DFT results

crystal & system & functional & result \\
\hline
second transition state in the aqueous oxidation of the Ge-Si bond of GeH2(OH)-SiH3 (a cluster model of SiGe) by H2O2 with F⁻ & 3 further explicit waters, etchant at 1 mol/L, its parts already together, multistep oxidation; at this point: Ge-O forms, Ge-Si breaks and O-O breaks & ωB97M-V/SMD//B3LYP-D4 & Wiberg index of the scissile Ge–Si bond to the leaving group 0.56; intrinsic atomic orbital (IAO) charge on the Ge center 0.46 e; IAO charge on the leaving Si 0.77 e; bond order (Wiberg) of the nascent Ge–O bond 0.14 \\
the first transition state in the aqueous cleavage of the Ge-Si bond of GeH2(OH)-SiH3 (a cluster model of SiGe) by NH2O⁻ & 3 further explicit waters, etchant at 1 mol/L, associative path; at this point: Ge-O forms and H transfer & ωB97M-V/SMD//B3LYP-D4 & Wiberg index of the scissile Ge–Si bond to the leaving group 0.98; intrinsic atomic orbital (IAO) charge on the Ge center 0.64 e; IAO charge on the leaving Si 0.43 e; bond order (Wiberg) of the nascent Ge–O bond 0.18 \\
first TS in the Ge-Si bond-breaking reaction of OH⁻(aq) with the SiGe model cluster Ge(SiH3)(OH)F-SiH3 & 3 further explicit waters, etchant at 1 mol/L, associative path; at this point: Ge-O forms and H transfer & ωB97M-V/SMD//B3LYP-D4 & Wiberg index of the scissile Ge–Si bond to the leaving group 0.93; intrinsic atomic orbital (IAO) charge on the Ge center 0.90 e; IAO charge on the leaving Si 0.40 e; bond order (Wiberg) of the nascent Ge–O bond 0.25 \\
the first transition state in the aqueous oxidation of the Ge-Si bond of GeH2(OH)-SiH3 (a cluster model of SiGe) by H2O2 with NH3 & 3 further explicit waters, etchant at 1 mol/L, its parts already together, multistep oxidation; at this point: Si-O forms & ωB97M-V/SMD//B3LYP-D4 & Wiberg index of the scissile Ge–Si bond to the leaving group 0.96; intrinsic atomic orbital (IAO) charge on the Ge center 0.63 e; IAO charge on the leaving Si 0.48 e \\